At the DFT (PBEsol) level, the (001) CrCaO3 surface [Pnma] (5.2 Å thick) (remark: not the ground state) shows a mean density of states in a window of roughly ±0.2 eV centred on EF of 0.621 states/eV per atom, a spin polarization around the Fermi energy of 100 % and a highest spin magnetic moment among all atomic sites of 1.564 μ_B.

At the HSE06 hybrid DFT level, AgKRbP [Amm2] shows a calculated largest eigenvalue gap in the neighborhood of the Fermi level of 1.743 eV and a calculated HOMO-LUMO gap of 1.743 eV.

According to vdW-DF-C09, a two-dimensional crystal of InSn2SbTe5 [Cmc21] (thickness of 2 layers) has a CBM effective mass of 0.21 m_0.

At the HISS level, the (10-10) Sn2Ca6O surface [P-3m1] (11.9 Å thick) shows an E_vac − E_CBM of 3.17 eV.

According to HISS, Dy substituting for Y (Dy_Y) in yttrium hexaboride [Pm-3m] (1/8 substitution) has a mean density of states in a window of roughly ±0.4 eV centred on EF of 0.107 states/eV per atom, a spin polarization around the Fermi energy of -4.91 %, a cell spin magnetic moment of 4.08 μ_B and a highest spin magnetic moment among all atomic sites of 4.094 μ_B.

According to HSE06 hybrid DFT, Te substituting for Se (Te_Se) in Zr2Se [P63/mmc] (1/8 substitution) has an energy of substitution of 1.37 eV.

At the HSE06 hybrid DFT level, Co substituting for Rh (Co_Rh) in L10 RhV (1/16 substitution) (remark: doubtful: the cells may differ in a second way, such as a distortion that only some of them made, so their differences needn't come from the stated change) shows a mean density of states in a window of roughly ±0.4 eV centred on EF of 0.654 states/eV per atom.

At the rVV10+U level, the (10-10) surface of alpha-UO3 [P-3m1] (9.8 Å film) shows an E_vac − E_CBM of 5.82 eV.

At the r²SCAN+D3(BJ) level, Zn substituting for Mo (Zn_Mo) in molybdenite (moly disulfide) [P63/mmc] (1/18 substitution) shows a cell spin magnetic moment of 2 μ_B and a highest spin magnetic moment among all atomic sites of 0.222 μ_B.

At the r2SCAN meta-GGA level, the (101) Ta3B2 surface [P4/mbm] (5.8 Å thick) shows an electron work function of 3.88 eV.

At the r²SCAN+rVV10 level, a neutral S interstitial in CrSCl [Pmmn] (24-atom cell) shows a maximum host-atom displacement of 0.470 Å.

At the HSE06 hybrid DFT level, P substituting for N (P_N) (site 1 of 5) in Cr3Ti3CN5 [P3m1] (1/20 substitution) (remark: not the ground state; doubtful: the cell isn't fully relaxed) shows an energy of substitution of 4.44 eV.

According to r2SCAN meta-GGA, Si substituting for Ge in a sheet of TaGeTe4 (1 in 6) (remark: doubtful: the cells may differ in a second way, such as a distortion that only some of them made, so their differences needn't come from the stated change) has a mean density of states in a window of roughly ±0.4 eV centred on EF of 0.316 states/eV per atom.

At the HSE06 hybrid DFT level, a neutral missing Sn atom (v_Sn) (next to 1 As and 5 Sb) in Sn3Sb2As [I4/mmm] (30-site supercell) shows a mean density of states in a window of roughly ±0.4 eV centred on EF of 0.404 states/eV per atom.

According to r²SCAN+SOC, Au substituting for Zn in YPdZn [P31m] (1 in 9) has an energy of substitution of -0.56 eV.

According to r2SCAN meta-GGA, Ge substituting for Si (Ge_Si) in FeMnCaSi2 [I-4m2] (with 10% germanium) has a cell length a of 3.871 Å, a unit-cell edge length c of 10.62 Å, a mean dopant-site bond length (CN = 5) of 2.462 Å and a relative variation of the volume per atom of 0.623 %.